YCu₂ScO₂Se₂ [P4mm] | HSE06+SOC | undoped carriers of each sign (900 K): 4.1e+14 per cm³
strontium silver arsenide SrAgAs [P6₃/mmc] | HSE06+SOC | undoped carriers of each sign (300 K): 1.4e+15 per cm³ | undoped carriers of each sign (600 K): 1.2e+17 per cm³ | undoped carriers of each sign (900 K): 8.9e+17 per cm³
Ba₂GeP₂ [P2₁/c] | r2SCAN+SOC (remark: The undoped crystal's own electrons and holes change the coefficient by 10 μV/K or more up to 10¹⁸ per cm³ at 600 K and up to 10¹⁹ at 900 K, and the second set's often at heavier doping and lower temperature too. Those values, of which some even have their sign reversed, hang on the gap, and on giving electrons and holes the same relaxation time. r2SCAN usually makes a gap too narrow. HSE06 gives these bands a gap of 0.94 eV) | undoped carriers of each sign (300 K): 6.1e+13 per cm³
lanthanum fluoride selenide [P6₃/mmc] | r2SCAN+SOC | undoped carriers of each sign (900 K): 2.5e+14 per cm³
BaSrCu₂S₂F₂ [P4mm] | r2SCAN+SOC | undoped carriers of each sign (900 K): 6.9e+14 per cm³
C₁₁H₉CuIN₃O [P-1] | r2SCAN+SOC (remark: The undoped crystal's own electrons and holes change the coefficient by 10 μV/K or more up to 10¹⁹ per cm³ at 900 K, and the second set's often at heavier doping and lower temperature too. Those values, of which some even have their sign reversed, hang on the gap, and on giving electrons and holes the same relaxation time. r2SCAN usually makes a gap too narrow. HSE06 gives these bands a gap of 2.62 eV; The holes are so heavy that they may hop rather than move in bands, which the calculation assumes) | undoped carriers of each sign (600 K): 4.8e+15 per cm³
Ba2Ca2As2O [I4/mmm] | r2SCAN+SOC (remark: The undoped crystal's own electrons and holes change the coefficient by 10 μV/K or more up to 10¹⁸ per cm³ at 900 K, and the second set's often at heavier doping and lower temperature too. Those values hang on the gap, and on giving electrons and holes the same relaxation time. r2SCAN usually makes a gap too narrow. HSE06 gives these bands a gap of 0.97 eV) | undoped carriers of each sign (300 K): 8.6e+12 per cm³
tin selenohypodiphosphate [P2₁/c] | r2SCAN+SOC (remark: The undoped crystal's own electrons and holes change the coefficient by 10 μV/K or more up to 10¹⁸ per cm³ at 900 K, and the second set's often at heavier doping and lower temperature too. Those values hang on the gap, and on giving electrons and holes the same relaxation time. r2SCAN usually makes a gap too narrow. HSE06 gives these bands a gap of 1.67 eV) | undoped carriers of each sign (600 K): 3.4e+14 per cm³
iron ruthenium telluride FeRuTe₄ [P2/m] | HSE06+SOC | undoped carriers of each sign (600 K): 7.4e+15 per cm³ | undoped carriers of each sign (900 K): 3.8e+17 per cm³
half-Heusler TiPtSn [F-43m] | HSE06+SOC | undoped carriers of each sign (600 K): 2e+15 per cm³ | undoped carriers of each sign (900 K): 2.2e+17 per cm³
SnN₂S₂ [C2/m] | r2SCAN+SOC | undoped carriers of each sign (900 K): 2.4e+15 per cm³
Na3AuO2 [P42/mnm] | r2SCAN+SOC (remark: The holes are so heavy that they may hop rather than move in bands, which the calculation assumes) | undoped carriers of each sign (900 K): 3.1e+15 per cm³
Sr₃BN₃ [P4/mmm] | HSE06+SOC | undoped carriers of each sign (600 K): 1.7e+14 per cm³
lutetium aluminum carbide LuAl₃C₃ [P6₃/mmc] | HSE06+SOC | undoped carriers of each sign (300 K): 1.8e+13 per cm³
In₅S₅Br [Pmn2₁] | r2SCAN+SOC | undoped carriers of each sign (600 K): 2e+14 per cm³
indium oxide [Pnma] | HSE06+SOC | undoped carriers of each sign (900 K): 3e+15 per cm³
barium lanthanum gold sulfide BaLaAuS₃ [Cmcm] | r2SCAN+SOC | undoped carriers of each sign (900 K): 5.3e+14 per cm³
TlBa₂SbO₆ [Fm-3m] | HSE06+SOC | undoped carriers of each sign (600 K): 1.6e+15 per cm³
Ba₅P₂O₂ [Ima2] | HSE06+SOC | undoped carriers of each sign (900 K): 1.4e+15 per cm³
BaLaAuTeSe2 [Cmcm] | r2SCAN+SOC | undoped carriers of each sign (600 K): 1.7e+14 per cm³
BaYAgSe₂S [Cmcm] | HSE06+SOC | undoped carriers of each sign (900 K): 1.3e+14 per cm³
lanthanum magnesium zinc sulfide La₂MgZnS₅ [Cmc2₁] | HSE06+SOC | undoped carriers of each sign (900 K): 3.1e+14 per cm³
K₂Pt intermetallic [Fm-3m] | HSE06+SOC (remark: The holes are so heavy that they may hop rather than move in bands, which the calculation assumes) | undoped carriers of each sign (900 K): 1.5e+16 per cm³
Ag₂SiSe₃ [P2₁/c] | r2SCAN+SOC (remark: The undoped crystal's own electrons and holes change the coefficient by 10 μV/K or more up to 10¹⁸ per cm³ at 900 K, and the second set's often at heavier doping and lower temperature too. Those values hang on the gap, and on giving electrons and holes the same relaxation time. r2SCAN usually makes a gap too narrow. HSE06 gives these bands a gap of 1.68 eV) | undoped carriers of each sign (600 K): 7.5e+14 per cm³